First-principles data

Calculations on monoclinic BaSrHfSe4 [Pm] with HSE06 yield a computed bandgap of 2.98 eV.
With r2SCAN, we obtain for a neutral Nb vacancy (site 2 of 5) in Nb14WFe [P4/mmm] (32-atom cell) a D(E) averaged from about 0.4 eV below to about 0.4 eV above EF of 1.016 states/eV per atom.
Calculations on an As atom occupying a S lattice site in monoclinic ordered AgAlS0.5Te1.5 [C2] (1-in-4 replacement) with PBE0 yield a computed maximum gap around the Fermi energy of 1.309 eV, a net spin magnetisation per cell of 1 Bohr magnetons and a largest local magnetic moment (spin contribution) of 0.297 Bohr magnetons.
With HSE03, we obtain for the tetragonal CrGeO4(110) surface [I41md] (8.8 Å thin film) a largest local magnetic moment (spin contribution) of 1.960 Bohr magnetons.
Calculations on Ce3UB3C5 [Pmm2] with MS-B86bl (remark: doubtful: it includes the strain energy of another functional's geometry) yield a formation energy referenced to the Pmm2 phases of U4B3C5 and Ce4B3C5 of 23.89 meV/atom.
With PBEsol+DMFT, we obtain for RbH4VO2F4 [C2/c] a highest long-lived on-site d-electron moment in the paramagnetic (PM) phase of 1.971 Bohr magnetons and a maximum short-time (τ = 0) d-shell moment of 2.104 Bohr magnetons.
With HSE06, we obtain for a (10-10)-oriented slab of Ca6PdBi2 (roughly 7 angstroms thick, using the ordered phase's crystallographic axes, outermost calcium atoms replaced by yttrium) a computed bandgap of 0.00 eV.
With PET-OMat-S (machine-learned potential), we obtain for In2Ga6As6BiP [Pm] a formation energy per atom of -0.22 eV/atom.
Calculations on the (11-20) surface of Co4Pt2Cu [R-3m] (5.2 Å film) with r2SCAN yield an E_vac − EF of 4.64 eV.
Calculations on a Zn atom occupying a Ga lattice site in rhombohedral Mg2RuGa3 [R-3m] (1-in-12 replacement) with optPBE-vdW yield a D(E) averaged from about 0.4 eV below to about 0.4 eV above EF of 0.394 states/eV per atom.
With r2SCAN+SOC, we obtain for a neutral Al-on-Sc antisite in tetragonal ScPt6Al [P4/mmm] (32-atom host supercell) a D(E) averaged from about 0.4 eV below to about 0.4 eV above EF of 0.554 states/eV per atom.
With r2SCAN, we obtain for a C atom occupying a N lattice site (site 4 of 6) in monoclinic AlB2N3 [Pm] (1-in-36 replacement) a net spin magnetisation per cell of 1 Bohr magnetons and a largest local magnetic moment (spin contribution) of 0.382 Bohr magnetons.